compound & space group & functional & net magnetization [μB/atom] \\
\hline
MoReSe4 & P-6m2 & rev-vdW-DF2 & 0.06 \\